First-principles data

Nb at the W position (Nb_W) in O6TeW [R-3, rhombohedral] (under +1% of biaxial strain in the (0001) plane (on the ordered crystal's own axes), 1 in 4) was studied in PBE, where its lattice constant a equals 5.223 Å, its c lattice constant equals 13.32 Å, its mean distance between the dopant and its 6 nearest neighbours equals 1.964 Å and its relative change in volume per atom equals 1.027 %.

Within PBE+D3(BJ), Br substituting for I in LuOI [P4/nmm] (1 in 8) is found to have a lattice constant a of 3.842 Å, a c lattice constant of 9.030 Å, a mean distance between the dopant and its 17 nearest neighbours of 3.674 Å and a relative change in volume per atom of -1.146 %.

Ti at the Sc position (Ti_Sc) in GaO3Sc [R3c, rhombohedral] (1 in 8) was studied in PBEsol, where its lattice constant a equals 5.164 Å, its c lattice constant equals 13.75 Å, its mean distance between the dopant and its 6 nearest neighbours equals 2.053 Å and its relative change in volume per atom equals -0.271 %.

Ti substituting for Al (site 1 of 2) in InGaAl2Se6 [P1] (25% Ti) was studied in PBEsol, where its lattice constant a equals 6.771 Å, its b equals 6.746 Å, its c lattice constant equals 6.800 Å, its mean distance between the dopant and its 4 nearest neighbours equals 2.446 Å and its relative change in volume per atom equals 0.961 %.

Within PBE+D3(BJ), Mo2SSe3 [Cm] is found to have a lattice constant a of 12.64 Å, a b of 3.250 Å, a c lattice constant of 5.625 Å, a ρ of 6.694 g/cm3, a mean nearest-neighbour (NN) spacing of 2.463 Å and a β (conventional cell) of 98.42 deg.

C2PbSi [P3m1, trigonal] was studied in PBE, where its lattice constant a equals 3.417 Å and its c lattice constant equals 22.77 Å.

TiNbSi4 [Amm2] was studied in r²SCAN, where its lattice constant a equals 3.580 Å, its b equals 3.536 Å, its c lattice constant equals 13.77 Å, its ρ equals 4.823 g/cm3, its mean nearest-neighbour (NN) spacing equals 2.505 Å and its average distance d_avg from Nb to the 10 nearest atoms equals 2.712 Å.

Within PBEsol, Ag3Au2Cu3 [P4mm, tetragonal] is found to have a lattice constant a of 3.934 Å and a c lattice constant of 7.649 Å.

Al3As2GaSb2 [Pm, monoclinic] was studied in PBEsol, where its lattice constant a equals 7.233 Å, its b equals 4.184 Å, its c lattice constant equals 7.252 Å, its ρ equals 4.363 g/cm3, its mean nearest-neighbour (NN) spacing equals 2.511 Å and its β (conventional cell) equals 109.3 deg.

Ni at the Co position (Ni_Co) in Co2Zr [Fd-3m, cubic] (1 in 16) was studied in PBEsol, where its lattice constant a equals 6.799 Å, its mean distance between the dopant and its 6 nearest neighbours equals 2.415 Å and its relative change in volume per atom equals 0.132 %.

Within PBEsol, CrHfN3Ti [I4mm, tetragonal] is found to have a lattice constant a of 3.052 Å, a c lattice constant of 12.81 Å, a ρ of 8.921 g/cm3, a mean nearest-neighbour (NN) spacing of 2.033 Å and a shortest interatomic distance d_min of 1.954 Å.

Within r²SCAN, TaNb4Ru5 [C2/m] is found to have a lattice constant a of 14.36 Å, a b of 4.372 Å, a c lattice constant of 5.406 Å, a ρ of 11.15 g/cm3, a mean nearest-neighbour (NN) spacing of 2.643 Å and a β (conventional cell) of 111.7 deg.

Within r²SCAN, Ta at the Hf position (Ta_Hf) (site 1 of 2) in C5Hf3W3 [Cm, monoclinic] (11.1% Ta) is found to have a lattice constant a of 5.466 Å, a b of 9.448 Å, a c lattice constant of 5.475 Å, a mean distance between the dopant and its 5 nearest neighbours of 2.201 Å and a relative change in volume per atom of -0.701 %.

Sb at the Si position (Sb_Si) in sinoite (disilicon dinitride oxide) (1 in 12) was studied in r²SCAN, where its lattice constant a equals 9.052 Å, its b equals 5.529 Å, its c lattice constant equals 4.901 Å, its mean distance between the dopant and its 4 nearest neighbours equals 2.033 Å and its relative change in volume per atom equals 3.209 %.

Sb at the Zr position (Sb_Zr) in S3SeTiZr [P3m1, trigonal] (1 in 4) was studied in r2SCAN+D3(BJ), where its lattice constant a equals 3.598 Å, its c lattice constant equals 11.71 Å, its mean distance between the dopant and its 6 nearest neighbours equals 2.564 Å and its relative change in volume per atom equals 1.128 %.

HfReSi [P31m, trigonal] was studied in r²SCAN, where its lattice constant a equals 6.935 Å and its c lattice constant equals 3.383 Å.